Calculated properties

compound; case; method; remark; result
gas-phase reaction Ir(iPr-amd)3 + H2O → Ir(OH)(iPr-amd)2 + HiPr-amd; iPr-amd: N,N'-diisopropylacetamidinato; r²SCAN-D4//PBE0-D3(BJ); not checked against measurements; reaction enthalpy at 298 K 97.2 kJ/mol
gas-phase protolysis Ru(C2H5)Cp(CO)2 + HCl → RuCpCl(CO)2 + C2H6; -; r²SCAN-D4//ωB97X-D3(BJ); the same calculation in ωB97M-V missed its lab check on transition metals' reaction enthalpies; reaction enthalpy at 298 K -89.5 kJ/mol
gas-phase reaction AlBr3 → AlBr2 + Br; -; optB88-vdW//PBE0-D3(BJ); not checked against measurements; reaction enthalpy at 298 K 383.4 kJ/mol
gas-phase reaction SiMe2(OMe)2 + NH3 → SiMe2(NH2)(OMe) + MeOH; -; r²SCAN-D4//PBE0-D3(BJ); not checked against measurements; reaction enthalpy at 298 K 52.4 kJ/mol
gas-phase reaction IrCp(CO)2 → IrCp(CO) + CO; -; PBE0-D3(BJ); "not checked against measurements; a ground state's spin is unsure"; "reaction enthalpy at 298 K 298.5 kJ/mol; reaction entropy at 298 K and 1 bar 167 J/(mol K)"
gas-phase reaction Ni(Me-amd)2 → Ni(Me-amd)(CH3) + CH3NCNCH3; Me-amd: N,N'-dimethylacetamidinate; RPBE//PBE0-D3(BJ); "not checked against measurements; a ground state's spin is unsure"; reaction enthalpy at 298 K 192.4 kJ/mol
oxidative addition reaction IrCl₃ + HCl → IrHCl₄ in the gas phase; -; ωB97M-V//ωB97X-D3(BJ); "this method missed its lab check on transition metals' reaction enthalpies; strong spin-orbit coupling is left out"; "reaction enthalpy at 298 K -8.3 kJ/mol; Gibbs energy of reaction at 100 °C and 1 bar 47.7 kJ/mol; Gibbs energy of reaction at 200 °C and 1 bar 62.6 kJ/mol; Gibbs energy of reaction at 300 °C and 1 bar 77.3 kJ/mol; Gibbs energy of reaction at 400 °C and 1 bar 91.9 kJ/mol"
gas-phase reaction Mo(NtBu)2(StBu)2 + SiH4 → Mo(NtBu)2H(StBu) + SiH3(StBu); -; PBE0-D3(BJ); not checked against measurements; "reaction enthalpy at 298 K 64.3 kJ/mol; reaction entropy at 298 K and 1 bar 61 J/(mol K)"
the gas-phase reaction Si(CH3)3(NHSi(CH3)3) + Si(OH)3(Si(OH)3) → Si(CH3)3(Si(OH)3) + Si(CH3)3(NHSi(OH)3); "second reactant: a molecular model of an oxygen vacancy, which is an Si-Si bond; surface modeled: silica"; r²SCAN-D4//ωB97X-D3(BJ); not checked against measurements; reaction enthalpy at 298 K -18.8 kJ/mol
gas-phase reaction Hf(N(CH3)2)3Cp + SiH(NH2)3 → HfH(N(CH3)2)2Cp + Si(NH2)3(N(CH3)2); "second reactant: a molecular model of a hydride on nitride; surface modeled: silicon nitride"; r²SCAN-D4//ωB97X-D3(BJ); not checked against measurements; reaction enthalpy at 298 K 18.5 kJ/mol
gas-phase reaction SbH2Ph → SbH + C6H6; -; PBE0-D3(BJ); not checked against measurements; "reaction enthalpy at 298 K 67.3 kJ/mol; reaction entropy at 298 K and 1 bar 107 J/(mol K)"
the gas-phase reaction RuCp2 + H2O → RuCp(OH) + CpH; -; ωB97M(2)//PBE0-D3(BJ); not checked against measurements; reaction enthalpy at 298 K 296.0 kJ/mol
gas-phase reaction Al(C2H5)2(hfac) → Al(CF2C(O)CHC(CF3)O)(C2H5) + CH3CH2F; hfac: hexafluoroacetylacetonate; r²SCAN-D4//PBE0-D3(BJ); not checked against measurements; reaction enthalpy at 298 K 120.0 kJ/mol
the gas-phase reaction AlHMe2 + HF → AlMe2F + H2; -; ωB97M-V//PBE0-D3(BJ); -; "reaction enthalpy at 298 K -182.3 kJ/mol; Gibbs energy of reaction at 298 K and 1 bar -178 kJ/mol; Gibbs energy of reaction at 500 K and 1 bar -176 kJ/mol; Gibbs energy of reaction at 700 K and 1 bar -174 kJ/mol"
ligand-exchange pathway from TiI₄ + BH₃ to TiHI₃ + BH₂I in the gas phase; -; ωB97M-V//ωB97X-D3(BJ); not checked against measurements; "reaction enthalpy at 298 K 83.3 kJ/mol; Gibbs energy of reaction at 100 °C and 1 bar 67.5 kJ/mol; Gibbs energy of reaction at 200 °C and 1 bar 62.6 kJ/mol; Gibbs energy of reaction at 300 °C and 1 bar 57.4 kJ/mol; Gibbs energy of reaction at 400 °C and 1 bar 52.2 kJ/mol"
gas-phase reaction WO2I2 → WOI2 + O; -; r²SCAN+rVV10//PBE0-D3(BJ); not checked against measurements; reaction enthalpy at 298 K 696.5 kJ/mol
gas-phase activation of HCl by Ir(Me-amd)(CO) to give the oxidative addition product IrH(Me-amd)Cl(CO); Me-amd: N,N'-dimethylacetamidinate; PBE0-D3(BJ)//ωB97X-D3(BJ); the same calculation in ωB97M-V missed its lab check on transition metals' reaction enthalpies; reaction enthalpy at 298 K -214.9 kJ/mol
gas-phase reaction Rh(CH2CHCH2)(CO)2 → Rh(CO)2 + CH2CHCH2; -; RPBE//PBE0-D3(BJ); not checked against measurements; reaction enthalpy at 298 K 265.4 kJ/mol
gas-phase reaction ZrCl4 + H2S → ZrCl3(SH) + HCl; -; CCSD(T)//PBE0-D3(BJ); not checked against measurements; reaction enthalpy at 298 K 63.4 kJ/mol
gas-phase reaction Al(N(CH3)2)2Cp → AlCp + CH3N(CH3)N(CH3)CH3; -; CCSD(T)//PBE0-D3(BJ); not checked against measurements; reaction enthalpy at 298 K 262.7 kJ/mol
gas-phase reaction NH2CH2CH2NH2 → CH2CH2NH2 + NH2; -; rev-vdW-DF2//PBE0-D3(BJ); not checked against measurements; reaction enthalpy at 298 K 357.7 kJ/mol
the gas-phase insertion Pt(CH3)2(cod) + SiH2 → Pt(SiH2CH3)(CH3)(cod); cod: 1,5-cyclooctadiene; ωB97M-V//ωB97X-D3(BJ); this method missed its lab check on transition metals' reaction enthalpies; "reaction enthalpy at 298 K -313.8 kJ/mol; Gibbs energy of reaction at 100 °C and 1 bar -256.9 kJ/mol; Gibbs energy of reaction at 200 °C and 1 bar -241.0 kJ/mol; Gibbs energy of reaction at 300 °C and 1 bar -225.2 kJ/mol; Gibbs energy of reaction at 400 °C and 1 bar -209.4 kJ/mol"
ligand-exchange pathway from SiH(CH₃)₃ + SiH₂Cl₂ to SiCl(CH₃)₃ + SiH₃Cl in the gas phase; -; CCSD(T)//ωB97X-D3(BJ); not checked against measurements; reaction enthalpy at 298 K -20.2 kJ/mol
gas-phase reaction cyclo[C(CH2CH3)(SiH3)CHCHCHCH] → cyclo[C(CHCH3)CHCHCHCH] + SiH4; -; rev-vdW-DF2//PBE0-D3(BJ); not checked against measurements; reaction enthalpy at 298 K 86.4 kJ/mol